Computed values

W (110), bare, reaction Hf(NMe2)4 → C8H23HfN4* + H* (by C-H scission; Hf(NMe2)4 = tetrakis(dimethylamido)hafnium) at a full inhibitor layer of pinacolborane (bound by HBpin → BC6H12O2* + ½ H2; 2.7 per nm²), A = 1.48 nm², P = 10 Pa by transition-state theory on rev-vdW-DF2//r²SCAN+rVV10 (remark: not checked against measurements; a product has no bond to the surface, and might desorb; assumes that the H is carried off; with estimated vibrations) -> log10 of the net rate per site in s⁻¹, ignoring competing reactions (150 °C) -25.7, log10 of the net rate per site in s⁻¹, ignoring competing reactions (250 °C) -22.1, log10 of the net rate per site in s⁻¹, ignoring competing reactions (350 °C) -19.6
clean TiN (100) facet, reaction Ru(EtCp)(NC4H4) → Ru(EtCp)* + NC4H4* (Ru(EtCp)(NC4H4) = (ethylcyclopentadienyl)(pyrrolyl)ruthenium) at a full inhibitor layer of butanethiol (bound by BuSH → C4H9S* + ½ H2; 5.6 per nm²), less one molecule per cell,, A = 1.78 nm², P = 10 Pa by transition-state theory on r²SCAN+rVV10 (remark: not checked against measurements; from a constrained structure, not a true saddle; the final products' energy is unknown; the reference layer relaxed to a lower form; with estimated vibrations) -> log10 of the net rate per site in s⁻¹, ignoring competing reactions (150 °C) -49.7, log10 of the net rate per site in s⁻¹, ignoring competing reactions (250 °C) -40.5, log10 of the net rate per site in s⁻¹, ignoring competing reactions (350 °C) -34.2
bare Ru(0001), reaction [C2H3O2]* + Ru(acac)3 → acac* + [C2H3O2]Ru(acac)2* (Ru(acac)3 = tris(acetylacetonato)ruthenium) at a full inhibitor layer of acetic acid (bound by AcOH → C2H3O2* + ½ H2; 7.6 per nm²), less one molecule per cell,, 1.57 nm² cell, gas at 10 Pa by transition-state theory on r²SCAN+rVV10 (remark: not checked against measurements; from a constrained structure, not a true saddle; its electronic state is in doubt; the final products' energy is unknown; with estimated vibrations) -> log10 of the net rate per site in s⁻¹, ignoring competing reactions (150 °C) -61.1, log10 of the net rate per site in s⁻¹, ignoring competing reactions (250 °C) -50.8, log10 of the net rate per site in s⁻¹, ignoring competing reactions (350 °C) -43.8
non-crystalline HfO$_2$ with 6.7 surface OH groups per square nanometer, reaction O-H* + HfCp(OMe)3 → O-Hf(OMe)3* + CpH (HfCp(OMe)3 = (cyclopentadienyl)trimethoxohafnium) at a full inhibitor layer of (dimethylamino)trimethylsilane (bound by SiMe3(NMe2) + H* → SiC3H9* + C2H7N; 2.5 per nm²), A = 1.19 nm², P = 10 Pa by transition-state theory on r²SCAN+rVV10 (remark: not checked against measurements; one patch of a glass that a learned potential made; with estimated vibrations) -> log10 of the net rate per site in s⁻¹, ignoring competing reactions (150 °C) -20.5, log10 of the net rate per site in s⁻¹, ignoring competing reactions (250 °C) -18.0, log10 of the net rate per site in s⁻¹, ignoring competing reactions (350 °C) -16.2
Ge(100)-(2×1):H with one H per dimer atom, reaction Ge-H* + PH2(tBu) → Ge-PH(tBu)* + H2 (PH2(tBu) = (tert-butyl)phosphine), A = 1.28 nm², P = 10 Pa by transition-state theory on ωB97M-V//r²SCAN+rVV10 (remark: r2SCAN+rVV10 missed its lab check on sticking probabilities; with estimated vibrations) -> log10 of the net rate per site in s⁻¹, ignoring competing reactions (150 °C) -23.5, log10 of the net rate per site in s⁻¹, ignoring competing reactions (250 °C) -19.0, log10 of the net rate per site in s⁻¹, ignoring competing reactions (350 °C) -16.0, log10 of the net rate per site in s⁻¹, ignoring competing reactions (450 °C) -13.7
Cu (111), bare, reaction Ru(PhEt)(Et-chd) → Ru(Et-chd)* + PhEt* (Ru(PhEt)(Et-chd) = (1-ethyl-1,4-cyclohexadiene)(ethylbenzene)ruthenium) at a full inhibitor layer of acetylacetone (enol) (bound by Hacac → C5H7O2* + ½ H2; 2.7 per nm²), less one molecule per cell,, A = 1.48 nm², P = 10 Pa by transition-state theory on optB88-vdW//r²SCAN+rVV10 (remark: not checked against measurements; a by-product's leaving isn't counted; from a constrained structure, not a true saddle; the inhibitors move aside, over an unknown barrier; the product can fall back, so it assumes a further step that takes 1 s; with estimated vibrations) -> log10 of the net rate per site in s⁻¹, ignoring competing reactions (150 °C) 0.7, log10 of the net rate per site in s⁻¹, ignoring competing reactions (250 °C) -1.5, log10 of the net rate per site in s⁻¹, ignoring competing reactions (350 °C) -3.2
disordered RuO$_2$ layer on Ru(0001), with 3.8 OH per nm² (a model of ruthenium's native oxide), reaction O-H* + Hf(NEtMe)4 → O-Hf(NEtMe)3* + HNEtMe (Hf(NEtMe)4 = tetrakis(ethylmethylamido)hafnium), A = 1.57 nm², P = 10 Pa by transition-state theory on optB88-vdW//r²SCAN+rVV10 (remark: r2SCAN+rVV10 missed its lab check on sticking probabilities; a by-product's leaving isn't counted; a lower path may exist; a lower, reacted state exists; a structure isn't fully relaxed; assumes that the by-product leaves before the product settles; includes a change of the surface's moments; includes a rearrangement of the surface; its electronic state is in doubt; one patch of a glass that a learned potential made; the product can fall back, so it assumes a further step that takes 1 s; with estimated vibrations) -> log10 of the net rate per site in s⁻¹, ignoring competing reactions (150 °C) 4.1, log10 of the net rate per site in s⁻¹, ignoring competing reactions (250 °C) 4.1, log10 of the net rate per site in s⁻¹, ignoring competing reactions (350 °C) 4.0, log10 of the net rate per site in s⁻¹, ignoring competing reactions (450 °C) 4.0
non-crystalline SiO$_2$ with 4.1 surface OH groups per square nanometer, reaction O-H* + Ru(tmm)(CO)3 → O-Ru(CO)3(tmm·H)* (Ru(tmm)(CO)3 = tricarbonyl(trimethylenemethane)ruthenium) at a full inhibitor layer of (dimethylamino)dimethyl(octyl)silane (bound by SiMe2(nOct)(NMe2) + H* → SiC10H23* + C2H7N; 2.8 per nm²), A = 1.45 nm², P = 10 Pa by transition-state theory on HSE06-D3(BJ)//r²SCAN+rVV10 (remark: not checked against measurements; from a constrained structure, not a true saddle; one patch of a glass that a learned potential made; the final products' energy is unknown; the slab has a lower form; with estimated vibrations) -> log10 of the net rate per site in s⁻¹, ignoring competing reactions (150 °C) -46.0, log10 of the net rate per site in s⁻¹, ignoring competing reactions (250 °C) -37.6, log10 of the net rate per site in s⁻¹, ignoring competing reactions (350 °C) -31.8
bare WC(0001), ending in W, reaction Ru(dmbd)(CO)3 → Ru(dmbd)(CO)2* + CO* (Ru(dmbd)(CO)3 = tricarbonyl(2,3-dimethylbutadiene)ruthenium), 0.88 nm² cell, gas at 10 Pa by transition-state theory on rev-vdW-DF2//r²SCAN+rVV10 (remark: this method missed its lab check on sticking probabilities; a lower path may exist; other bonds change too; the product can fall back, so it assumes a further step that takes 1 s) -> log10 of the net rate per site in s⁻¹, ignoring competing reactions (150 °C) -1.7, log10 of the net rate per site in s⁻¹, ignoring competing reactions (250 °C) -1.2, log10 of the net rate per site in s⁻¹, ignoring competing reactions (350 °C) -0.9, log10 of the net rate per site in s⁻¹, ignoring competing reactions (450 °C) -0.6
4H-SiC(0001), with one OH on each top Si atom, reaction O-H* + HfCp(NMe2)3 → O-Hf(C5H5)(NMe2)2* + HNMe2 (HfCp(NMe2)3 = (cyclopentadienyl)tris(dimethylamido)hafnium), 0.98 nm² cell, gas at 10 Pa by transition-state theory on optB88-vdW//r²SCAN+rVV10 (remark: r2SCAN+rVV10 missed its lab check on sticking probabilities; a higher saddle may lie on the way; on the hexagonally stacked one of this polytype's two terraces) -> log10 of the net rate per site in s⁻¹, ignoring competing reactions (150 °C) 4.1, log10 of the net rate per site in s⁻¹, ignoring competing reactions (250 °C) 3.2, log10 of the net rate per site in s⁻¹, ignoring competing reactions (350 °C) 2.2, log10 of the net rate per site in s⁻¹, ignoring competing reactions (450 °C) 1.4
bare cubic TaN(100), distorted, reaction C2H3O2* → C2H3O* + O* at a full inhibitor layer of acetic acid (bound by AcOH → C2H3O2* + ½ H2; 5.2 per nm²), supercell area of 1.54 nm² by transition-state theory on r²SCAN+rVV10 (remark: this method missed its lab check on layers' densities and losses; a structure isn't fully relaxed; faster ways of decomposing weren't searched; the ideal slab's distortion is peculiar to this cell; the product can fall back, so it assumes a further step that takes 1 s; the products may lie far above their lowest places; with estimated vibrations) -> log10 of the net rate per site in s⁻¹, ignoring competing reactions (150 °C) -20.3, log10 of the net rate per site in s⁻¹, ignoring competing reactions (250 °C) -16.4, log10 of the net rate per site in s⁻¹, ignoring competing reactions (350 °C) -13.8, log10 of the net rate per site in s⁻¹, ignoring competing reactions (450 °C) -11.9
amorphous Si$_2$N$_2$O surface terminated with 1.7 NH$_2$, 3.4 OH and 3.4 NH groups per nm², reaction O-H* + Mo(PhEt)2 → O-Mo(PhEt)(PhEt·H)* (Mo(PhEt)2 = bis(ethylbenzene)molybdenum), A = 1.18 nm², P = 10 Pa by transition-state theory on rev-vdW-DF2//r²SCAN+rVV10 (remark: this method missed its lab check on sticking probabilities; a higher saddle may lie on the way; a lower path may exist; an unconfirmed saddle; from a constrained structure, not a true saddle; its edge-sharing tetrahedra may be unusually reactive; one patch of a glass that a learned potential made; the product can fall back, so it assumes a further step that takes 1 s; the slab has a lower form) -> log10 of the net rate per site in s⁻¹, ignoring competing reactions (150 °C) -15.4, log10 of the net rate per site in s⁻¹, ignoring competing reactions (250 °C) -15.4, log10 of the net rate per site in s⁻¹, ignoring competing reactions (350 °C) -15.3, log10 of the net rate per site in s⁻¹, ignoring competing reactions (450 °C) -15.2
Si(100)-(2×1) surface with one OH and one H per dimer and all OH groups aligned on one side of the row, reaction Si-H* + Ru(tmm)(CO)3 → Si-Ru(CO)3(tmm·H)* (Ru(tmm)(CO)3 = tricarbonyl(trimethylenemethane)ruthenium), A = 1.18 nm², P = 10 Pa by transition-state theory on HSE06-D3(BJ)//r²SCAN+rVV10 (remark: r2SCAN+rVV10 missed its lab check on sticking probabilities; from a constrained structure, not a true saddle; the product can fall back, so it assumes a further step that takes 1 s; with estimated vibrations) -> log10 of the net rate per site in s⁻¹, ignoring competing reactions (150 °C) -13.8, log10 of the net rate per site in s⁻¹, ignoring competing reactions (250 °C) -11.4, log10 of the net rate per site in s⁻¹, ignoring competing reactions (350 °C) -9.8, log10 of the net rate per site in s⁻¹, ignoring competing reactions (450 °C) -9.6
2×1 reconstruction of the Si$_{0.5}$Ge$_{0.5}$ (100) surface terminated with one hydrogen per dimerized atom, reaction Ge-H* + Si3H8 → Ge-SiH(SiH3)2* + H2, A = 1.22 nm², P = 10 Pa by transition-state theory on optB88-vdW//r²SCAN+rVV10 (remark: r2SCAN+rVV10 missed its lab check on sticking probabilities; one random arrangement of the alloy) -> log10 of the net rate per site in s⁻¹, ignoring competing reactions (150 °C) -14.1, log10 of the net rate per site in s⁻¹, ignoring competing reactions (250 °C) -11.4, log10 of the net rate per site in s⁻¹, ignoring competing reactions (350 °C) -9.6, log10 of the net rate per site in s⁻¹, ignoring competing reactions (450 °C) -8.3
amorphous Al2O3 with 7.2 OH per nm², reaction MoCl5 → MoCl4* + Cl* at a full inhibitor layer of trimethoxy(phenyl)silane (bound by SiPh(OMe)3 + H* → SiC8H11O2* + CH4O; 1.8 per nm²), 1.11 nm² cell, gas at 10 Pa by transition-state theory on HSE06-D3(BJ)//r²SCAN+rVV10 (remark: not checked against measurements; from a constrained structure, not a true saddle; in the adsorbed product the ligand only bridges to the surface; no saddle was found; one patch of a glass that a learned potential made; the product can fall back, so it assumes a further step that takes 1 s; the slab has a lower form; with estimated vibrations) -> log10 of the net rate per site in s⁻¹, ignoring competing reactions (250 °C) -4.1, log10 of the net rate per site in s⁻¹, ignoring competing reactions (400 °C) -6.3, log10 of the net rate per site in s⁻¹, ignoring competing reactions (550 °C) -7.6
non-crystalline TiO$_2$ with 4.1 surface OH groups per square nanometer, reaction O-H* + HfCl4 → O-HfCl3* + HCl at a full inhibitor layer of trimethoxy(propyl)silane (bound by Si(nPr)(OMe)3 + H* → SiC5H13O2* + CH4O; 2.0 per nm²), A = 1.46 nm², P = 10 Pa by transition-state theory on HSE06-D3(BJ)//r²SCAN+rVV10 (remark: not checked against measurements; from a constrained structure, not a true saddle; one patch of a glass that a learned potential made; the rate leaves out the wait in a deeper state, so may be far too fast; the top may be a constrained point on the way into the layer; with estimated vibrations) -> log10 of the net rate per site in s⁻¹, ignoring competing reactions (350 °C) 3.9
Cu$_2$O(100) model of the Cu native oxide, with 5.6 bridging OH sites per nm², reaction HfCl4 → HfCl3* + Cl* at a full inhibitor layer of bis(dimethylamino)dimethylsilane (bound by SiMe2(NMe2)2 + H* → SiC4H12N* + C2H7N; 1.4 per nm²), less one molecule per cell,, A = 1.43 nm², P = 10 Pa by transition-state theory on rev-vdW-DF2//r²SCAN+rVV10 (remark: not checked against measurements; from a constrained structure, not a true saddle; in the adsorbed product the ligand only bridges to the surface; no saddle was found; the product can fall back, so it assumes a further step that takes 1 s; with estimated vibrations) -> log10 of the net rate per site in s⁻¹, ignoring competing reactions (150 °C) 1.1, log10 of the net rate per site in s⁻¹, ignoring competing reactions (250 °C) 0.9, log10 of the net rate per site in s⁻¹, ignoring competing reactions (350 °C) -0.8
hydroxyl-covered hexagonal La$_2$O$_3$(0001) (OH coverage 10.0 nm⁻²), reaction [C4H9S]* + MoO2Cl2 → Cl* + [C4H9S]MoO2Cl at a full inhibitor layer of butanethiol (bound by BuSH + OH* → C4H9S* + H2O; 5.8 per nm²), A = 1.20 nm², P = 10 Pa by transition-state theory on HSE06-D3(BJ)//r²SCAN+rVV10 (remark: not checked against measurements; from a constrained structure, not a true saddle; in the adsorbed product the ligand only bridges to the surface; other bonds change too; the constraint may raise the top; the slab has a lower form; the surface has many forms, and lower ones may exist; with estimated vibrations) -> log10 of the net rate per site in s⁻¹, ignoring competing reactions (250 °C) -9.1, log10 of the net rate per site in s⁻¹, ignoring competing reactions (400 °C) -7.3, log10 of the net rate per site in s⁻¹, ignoring competing reactions (550 °C) -6.2
Co (0001), bare, reaction CoCp2 → C10H9Co* + H* (by C-H scission; CoCp2 = bis(cyclopentadienyl)cobalt) at a full inhibitor layer of butanethiol (bound by BuSH → C4H9S* + ½ H2; 6.1 per nm²), A = 1.47 nm², P = 10 Pa by transition-state theory on rev-vdW-DF2//r²SCAN+rVV10 (remark: not checked against measurements; a surface atom is drawn up, over an unknown barrier; from a constrained structure, not a true saddle; its electronic state is in doubt; the final products' energy is unknown; with estimated vibrations) -> log10 of the net rate per site in s⁻¹, ignoring competing reactions (150 °C) -64.9, log10 of the net rate per site in s⁻¹, ignoring competing reactions (250 °C) -52.7, log10 of the net rate per site in s⁻¹, ignoring competing reactions (350 °C) -44.5